DFT results

Calculations on a Zn atom (bonded to 4 O; 3.23 Å from the defect) at an O vacancy holding one H (charge -1; as H on metal; the missing O was bonded to 2 Ga and 2 Zn; nearest metals Ga at 1.3 Å, Zn at 1.8 Å, Zn at 2.1 Å, Zn at 3.2 Å and Zn at 3.4 Å) in amorphous Ga-Zn oxide (Ga:Zn = 1:1) with HSE06 on r²SCAN geometries (remark: such values missed their lab check; a learned potential made the glass; metals trap two of the electrons, and in HSE06 such forms are almost never as stable as charge +1) yield a nuclear quadrupole coupling constant C_Q of ⁶⁷Zn of 20.6 MHz.
Calculations on adsorbed CH₃C(CH)CH on Al/Sc-terminated Al₃Sc(111) with rev-vdW-DF2 yield a net charge of the adsorbed species by Bader analysis of -2.09 e, a work function shift on adsorption at 1 adsorbate per 1.16 nm² of -0.32 eV and a largest harmonic frequency of the adsorbed species of 3022 cm-1.
With DD-RSH-CAM, we obtain for interstitial F in ordered Hf₀.₅Zr₀.₅O₂ (space group P-1, No. 2) (an ordered alloy) (remark: a lower state may be missing; this method missed its lab check) a lowest stable charge state of -1 e.
With transition-state theory on optB88-vdW//r²SCAN+rVV10, we obtain for the reaction HfCp2Me2 → HfC11H13* + CH3* (HfCp2Me2 = bis(cyclopentadienyl)dimethylhafnium) on clean Cu(111) surface (0.88 nm² cell, gas at 10 Pa) (remark: r2SCAN+rVV10 missed its lab check on sticking probabilities; from a constrained structure, not a true saddle; with estimated vibrations) a log10(k/s⁻¹) from the adsorbed state at 250 °C of 3.6.
Calculations on the reaction SiH2Cl* → SiHCl* + H* (decomposition of an adsorbed fragment; the group's H moves to a surface Si atom that is two bonds from its site, and its Si atom bonds to a surface Ge atom that is two bonds from its site) at the two atoms of one dimer (Si-SiH2Cl and Si-Cl) on otherwise uncovered Si₀.₅Ge₀.₅(001)-2×1, commensurate with the silicon lattice at −2.0% strain (2.36 nm² cell) with r²SCAN+rVV10 (remark: a state with two lone dangling bonds may have a lower, spin-polarized form; one random arrangement of the alloy) yield a zero-point vibrational contribution to the energy of reaction of 0.00 eV.
Calculations on gaseous TiClI (name: chloroiodotitanium) with PBE0-D3(BJ)//ωB97X-D3(BJ) (remark: not checked against measurements; probably a little low, as the bonds to iodine come out too short) yield an electron affinity at the fixed neutral geometry of 1.37 eV.
Calculations on the reaction SiI2CH3* → SiICH3* + I* on Si-terminated tetragonal MoSi2(112) with RPBE//rev-vdW-DF2 yield an Ea from the adsorbed reactant of 0.39 eV.
Calculations on the 180° domain wall parallel to (11-20) in Al₀.₈₃₃Gd₀.₁₆₇N (wurtzite, P6_3mc) (the armchair inversion boundary, one random arrangement of 240 sites) with LDA on r²SCAN+rVV10 geometries (remark: not checked against measurements; the path didn't fully converge) yield a mean energy barrier for one-step propagation of a planar domain wall of 233 mJ/m².